When a (110) slab of tetragonal MnIr4 [I4/m, tetragonal] (4.2 Å slab) is calculated with r²SCAN (remark: not the ground state), the surface energy is 3.3 J/m2. When a (110) slab of cubic MgYAuCu [F-43m, cubic] (9.5 Å slab) is calculated with r²SCAN, the surface energy is 1.1 J/m2. When a (10-11) slab of rhombohedral Co3Ni2 [R-3m, rhombohedral] (8.5 Å slab) is calculated with r²SCAN, the surface energy is 2.6 J/m2. We ran r2SCAN+rVV10 on a (100) slab of tetragonal HfRhNiZn [I-4m2, tetragonal] (8.1 Å slab) and found that its surface energy is 2.4 J/m2. When the (001) surface of ScAsSe [Pnma] (18.1 Å film) is calculated with PET-OMAD-S (machine-learned potential), the surface energy is 0.9 J/m2. When a (10-11) slab of rhombohedral Pd2Ni3 [R-3m, rhombohedral] (6.8 Å slab) is calculated with r²SCAN, the surface energy is 1.9 J/m2. We ran HISS+SOC on a (100) slab of monoclinic RuSeTe [P21/c, monoclinic] (12.3 Å slab) (remark: doubtful: it includes the strain energy of another functional's geometry) and found that its surface energy is 0.9 J/m2. We ran GGA-PBEsol on a (100) slab of orthorhombic LiFeO3 [Pnna, orthorhombic] (4.8 Å slab) (remark: not the ground state) and found that its surface energy is 1.1 J/m2. When a (110) slab of tetragonal Ta4MoCr [P4/mmm, tetragonal] (8.9 Å slab) is calculated with HSE (remark: doubtful: it includes the strain energy of another functional's geometry), the surface energy is 2.7 J/m2. We ran HISS on the (11-20) surface of Hf2ZrNbN4 [P-6m2] (4.6 Å film) (remark: doubtful: it includes the strain energy of another functional's geometry) and found that its surface energy is 2.6 J/m2. When a (001) slab of monoclinic Rh3Ni2CuAl6 [C2/m, monoclinic] (12.4 Å slab) is calculated with GGA-PBEsol, the surface energy is 1.8 J/m2. We ran GGA-PBEsol on a (11-20) slab of rhombohedral CoPt2Ni2 [R3m, rhombohedral] (5.3 Å slab) and found that its surface energy is 2.3 J/m2. When a (010) slab of monoclinic SrWO4 [P2/c, monoclinic] (17.3 Å slab) is calculated with GGA-PBEsol, the surface energy is 0.5 J/m2. When the (100) surface of Mg2IrSi2 [P4/mbm] (9.3 Å film) is calculated with MS1 (remark: doubtful: it includes the strain energy of another functional's geometry), the surface energy is 1.7 J/m2. We ran DFT-LDA on a (001) slab of monoclinic CsTlF2 [C2/m, monoclinic] (5.4 Å slab) (remark: doubtful: it includes the strain energy of another functional's geometry) and found that its surface energy is 0.2 J/m2. We ran r²SCAN on a (001) slab of orthorhombic Mn6Co5Ni [Immm, orthorhombic] (6.0 Å slab) and found that its surface energy is 2.4 J/m2. We ran r²SCAN on a (100) slab of tetragonal Hf2Rh2Au [P4/mbm, tetragonal] (11.0 Å slab) and found that its surface energy is 1.8 J/m2. We ran EAM (force field) on a (11-20) slab of rhombohedral Co4NiCu2 [R-3m, rhombohedral] (3.7 Å slab) and found that its surface energy is 2.1 J/m2. When a (11-20) slab of trigonal Ga4NP2Sb [P3m1, trigonal] (3.8 Å slab) is calculated with MACE-MPA-0 (machine-learned potential), the surface energy is 0.2 J/m2. When a (110) slab of tetragonal CsKPdH2 [I4mm, tetragonal] (6.0 Å slab) is calculated with TPSS (remark: doubtful: it includes the strain energy of another functional's geometry), the surface energy is 0.1 J/m2. We ran HSE on a (100) slab of tetragonal Ru2CuAl3 [P4/nmm, tetragonal] (8.5 Å slab) (remark: doubtful: it includes the strain energy of another functional's geometry) and found that its surface energy is 2.0 J/m2. When a (100) slab of tetragonal SrRh2Sn2 [P4/nmm, tetragonal] (6.8 Å slab) is calculated with r²SCAN, the surface energy is 1.0 J/m2. We ran PET-OMat-S (machine-learned potential) on a (11-20) slab of hexagonal MnSe [P63/mmc, hexagonal] (7.5 Å slab) (remark: not the ground state) and found that its surface energy is 0.5 J/m2. We ran HSE on a (001) slab of monoclinic Nb4Au [C2/m, monoclinic] (16.2 Å slab) (remark: doubtful: it includes the strain energy of another functional's geometry) and found that its surface energy is 2.3 J/m2. We ran DFT-LDA on a (11-20) slab of trigonal Ni2CuIn2 [P3m1, trigonal] (4.2 Å slab) (remark: doubtful: it includes the strain energy of another functional's geometry) and found that its surface energy is 1.3 J/m2. When a (010) slab of orthorhombic Sc2SbBi [Pbcm, orthorhombic] (7.2 Å slab) is calculated with DFT-LDA (remark: doubtful: it includes the strain energy of another functional's geometry), the surface energy is 1.0 J/m2. We ran GGA-PBEsol on a (11-20) slab of rhombohedral Ca3La2 [R-3m, rhombohedral] (7.5 Å slab) and found that its surface energy is 0.7 J/m2. When the (10-10) surface of Zr2Co3Al [P63/mmc] (4.4 Å film) is calculated with PBEsol+SOC (remark: doubtful: it includes the strain energy of another functional's geometry), the surface energy is 2.5 J/m2. We ran BEEF-vdW on a (10-10) slab of hexagonal NbCo [P63/mmc, hexagonal] (4.3 Å slab) (remark: doubtful: it includes the strain energy of another functional's geometry) and found that its surface energy is 2.7 J/m2. When a (110) slab of cubic LaAgInGa [F-43m, cubic] (5.0 Å slab) is calculated with MS-B86bl (remark: doubtful: it includes the strain energy of another functional's geometry), the surface energy is 0.7 J/m2. When the (11-20) surface of CoPt [R3m] (5.3 Å film) is calculated with BEEF-vdW (remark: doubtful: it includes the strain energy of another functional's geometry), the surface energy is 1.9 J/m2. When a (010) slab of monoclinic HfMnO4 [P2/c, monoclinic] (15.4 Å slab) is calculated with HSE (remark: not the ground state), the surface energy is 1.0 J/m2.